Calculated properties

Formula	Space group	System	Theory	Remark	Result
HfZrTa4	F-43m	-	r2SCAN+rVV10+SOC	-	cell volume per atom 19.8 Å3/atom
Zn2CdSe3	I2_12_12_1	-	DFT (PBEsol)	-	formation energy -0.50 eV/atom
BaSr4Ca	P4/mmm	-	HSE06 hybrid DFT	-	formation energy 0.02 eV/atom
Pd2AuZn3	P4/mmm	external pressure of 10 GPa	HSE06 hybrid DFT	-	DOS within ~0.2 eV of EF 0.190 states/eV per atom
Ti4RhPd	P4/mmm	-	mBEEF	-	DOS within ~0.2 eV of EF 0.615 states/eV per atom
Th4N4Cl3F	Cm	-	DFT (PBEsol)	-	mean clamped-ion dielectric constant 4.550; polarization-averaged long-wavelength refractive index 2.133
Mn2GeSe4	Cmmm	-	r2SCAN meta-GGA	not the ground state	DOS within ~0.2 eV of EF 0.204 states/eV per atom; maximum local spin moment 4.365 Bohr magnetons
Ni2InSn	Cmcm	-	MACE-MPA-0 (machine-learned potential)	-	cell volume per atom 15.9 Å3/atom